| Crystal | Symmetry | System | Method | Result |
|---|---|---|---|---|
| β-SrHfS3 | - | holes in the valence band | r²SCAN + spin-orbit coupling | Seebeck coefficient at 300 K (doping 1e+18 per cm³) 460 μV/K; Seebeck coefficient at 300 K (doping 1e+19 per cm³) 270 μV/K; Seebeck coefficient at 300 K (doping 1e+20 per cm³) 115 μV/K; Seebeck coefficient at 300 K (doping 1e+21 per cm³) 53 μV/K |
| monoclinic Cl1 Nd3 O8 Si2 | C2/c | - | r2SCAN meta-GGA | rms displacement along one axis at 0 K (Nd) 0.033 Å; rms displacement along one axis at 0 K (Si) 0.040 Å; rms displacement along one axis at 0 K (O) 0.056 Å; rms displacement along one axis at 0 K (Cl) 0.066 Å |